DFT results

We ran rev-vdW-DF2 on CH4 adsorbed on Si-terminated NbSi2(10-12) precovered with 7.8 CH3 per nm² (1.53 nm² cell) (remark: the surface itself rearranges; may include a further rebuilding of the surface) and found that its Bader charge on the adsorbate (net) is 0.00 e, its ΔΦ_ads is -0.01 eV and its upper end of the adsorbate's harmonic vibrational spectrum is 3056 cm⁻¹.